| formula | system | functional | remark | core-level O 1s binding-energy shift (relative to the mean line inside the atom's own layer) [eV] |
|---|---|---|---|---|
| orthorhombic-phase (100) HfO₂ on top of a-Al₂O₃ | O atom (bonded to 1 Al at 1.75 Å and 2 Hf at 2.10 to 2.13 Å; at the interface) in a stack | r²SCAN ΔSCF on HSE06 geometries | atoms' shifts narrowly missed their lab check; one small model of the interface | -0.86 |